| Crystal | System | Method | Remark | Result |
|---|---|---|---|---|
| pseudomorphic Al0.25Ga0.75N/GaN(0001) | N atom (bonded to 1 Al at 1.87 Å and 3 Ga at 1.93 to 1.99 Å; 3.3 Å from the defect's centre; 1.1 Å into the Al0.25Ga0.75N from the interface at the Ga face (0001) of GaN) at an N vacancy (charge -1; 1.6 Å into the GaN from the interface at the Ga face (0001) of GaN) in a stack | HSE06 ΔSCF | atoms' shifts narrowly missed their lab check; one small model of the interface; the alloy is an ordered stand-in; includes this model's interface dipole | core-level N 1s binding-energy shift (relative to the mean line inside the GaN without the defect) -0.74 eV |
| Si3N4 on the polar planes of GaN | N atom (bonded to 3 Si at 1.72 to 1.79 Å; 4.8 Å from the defect's centre; 5.3 Å into the amorphous Si3N4 from the interface at the N face (000-1) of GaN) at an N vacancy (charge +1; 5.1 Å into the amorphous Si3N4 from the interface at the Ga face (0001) of GaN) in a stack | r2SCAN ΔSCF on HSE06 geometries | atoms' shifts narrowly missed their lab check; one small model of the interface; includes a wider rearrangement of the stack; atoms move off their sites; a lower structure may be missing | core-level N 1s binding-energy shift (relative to the same atom without the defect) 0.11 eV |
| (-111)-oriented monoclinic ZrO2 after surface hydroxylation (4.5 × 10¹⁴ OH/cm² in bridging sites) | N atom (bonded to C and N, and to Zr of the surface) of intact adsorbed 1,2,4-triazole, θ = 0.75 nm⁻² | r2SCAN ΔSCF on r2SCAN+rVV10 geometries | not checked against measurements | core-level N 1s binding-energy shift (relative to N bonded to C and N in gaseous triazole) -0.70 eV; initial-state part of the N 1s shift (relative to N bonded to C and N in gaseous triazole) 0.77 eV; final-state (screening) part of the N 1s shift (relative to N bonded to C and N in gaseous triazole) -1.47 eV |
| amorphous SiO2 surface with OH at an areal density of 4.1 nm⁻² | N atom (in C10H31N5Ta; bonded to 2 C and Ta; one of 4 alike) of reacted Ta(NMe2)5 (turned into C10H31N5Ta (with H from the slab, on O)), θ = 0.69 nm⁻² | PBEsol ΔSCF on r2SCAN+rVV10 geometries | not checked against measurements; one small patch, and a learned potential made the glass; the surface is metastable, as it has a lower form; other products may be lower | core-level N 1s binding-energy shift (relative to N bonded to 2 C and Ta in gaseous Ta(NMe2)5, a mean over 5 such atoms) -0.16 eV |